First-principles data

Crystal & System & Theory & Remark & Result \\
\hline
N2H4* dissociation to 2 NH2* on the Mo(110) surface covered with 12.5 CO per nm² & in-plane cell area 1.12 nm² & harmonic transition-state theory on optB88-vdW//rev-vdW-DF2 & the same calculation in rev-vdW-DF2 missed its lab check on clean surfaces' barriers; any barrier to entering the layer is left out & log10(reaction probability per collision from the gas) at 300 °C, site blocking by the layer ignored -2.4 \\
IrF6* dissociation to IrF5* + F* on Si/Ir(211) with 3.7 Si atoms/nm² & in-plane cell area 1.09 nm² & harmonic transition-state theory on RPBE//rev-vdW-DF2 & may be too fast, as any rise to the separated fragments isn't counted; further bonds break past the saddle & base-10 logarithm of the reactive sticking coefficient at 300 °C 0.0 \\
reaction Ru(MeCp)2* → Ru(cyclo[C(CH2)CHCHCHCH])(MeCp)* + H* on Ru(0001) precovered with 7.5 NH per nm² & in-plane cell area 1.59 nm² & harmonic transition-state theory on rev-vdW-DF2 & this method missed its lab check on clean surfaces' barriers; the layer has a lower arrangement that the search missed; any barrier to entering the layer is left out; may be too fast, as any rise to the separated fragments isn't counted & log10(reaction probability per collision from the gas) at 300 °C, site blocking by the layer ignored -3.9 \\
the reaction HCHO* → HCO* + H* on Rh(111) precovered with 6.0 Cl per nm² & 1.01 nm² cell & harmonic transition-state theory on optB88-vdW//rev-vdW-DF2 & the same calculation in rev-vdW-DF2 missed its lab check on clean surfaces' barriers; any barrier to entering the layer is left out & log10(reaction probability per collision from the gas) at 300 °C, site blocking by the layer ignored -0.4 \\